Compound & Symmetry & Method & Remark & Energy of formation [eV/atom] & measured \\
\hline
Au1 Nb1 Ti1 & #129 & SCAN & - & -0.4 & - \\
S8 Ta1 Ti2 W1 & #156 & HSE06+D3(BJ) & - & -1.3 & - \\
Ca2 La1 Si6 & #191 & DFT-HSE06 & doubtful: it includes the strain energy of another functional's geometry & -0.4 & - \\
Ta1 V1 W2 & #10 & r2SCAN+SOC & - & 0.0 & - \\
B2 In1 Nb2 & #65 & DFT-PBEsol & - & -0.5 & - \\
Ag2 As2 Ca1 La1 & #164 & r2SCAN+SOC & - & -0.9 & - \\
Ga2PbBr6 & R3 & PBEsol+D3(BJ) & doubtful: it includes the strain energy of another functional's geometry & -1.0 & - \\
zirconium monosilicide & #216 & DFT-PBEsol & - & 0.5 & ZrSi (phase not stated): formation enthalpy -155 kJ/mol (298 K) \\
As1 F6 Ni1 Rb1 & #143 & DFT-PBEsol & - & -2.1 & - \\
Ge1 Ni5 & #12 & DFT-HSE06 & doubtful & -0.2 & - \\
ordered Sc$_{0.5}$Al$_{0.5}$N & #164 & DFT-r2SCAN & - & -1.8 & - \\
Al1 Ga1 Lu3 N5 & #107 & DFT-r2SCAN & - & -1.3 & - \\
ZnInGaSe2STe & P1 & SOGGA & doubtful: it includes the strain energy of another functional's geometry & -0.5 & - \\
Al2 B2 P3 Sb1 & #160 & r2SCAN+SOC & - & -0.2 & - \\
Cu4Sn2S2TeSe3 & P1 & DFT-PBEsol & - & -0.2 & - \\
TaNb2Si2 & P4/mbm & DFT-PBEsol & - & -0.7 & - \\